Calculations on tetragonal Sc3V3Tl2C2 in P-4m2, tetragonal with PBE yield a heat of formation of -0.30 eV per atom. With PBEsol, we obtain for trigonal B6P5N in P31m, trigonal (remark: doubtful: it includes the strain energy of another functional's geometry) a heat of formation of -0.42 eV per atom. Calculations on trigonal PbAs2O6 in P-31m, trigonal with r2SCAN yield a heat of formation of -1.45 eV per atom. With PBE, we obtain for HFeSe2 in Pnnm a heat of formation of -0.10 eV per atom. Calculations on rhombohedral Cd2AsCl in R3m, rhombohedral with r2SCAN (remark: doubtful: it includes the strain energy of another functional's geometry) yield a heat of formation of -0.50 eV per atom. Calculations on monoclinic Li4Cd2SiGeO8 in Pm, monoclinic with MACE-MPA-0 (machine-learned potential) yield a heat of formation of -2.11 eV per atom. With PET-OMat-S (machine-learned potential), we obtain for monoclinic HfSnS2Te2 in Pm, monoclinic (remark: doubtful: it includes the strain energy of another functional's geometry) a heat of formation of -0.67 eV per atom. Calculations on rhombohedral SiGe5N8 in R-3m, rhombohedral with SevenNet-0 (machine-learned potential) yield a heat of formation of -0.16 eV per atom.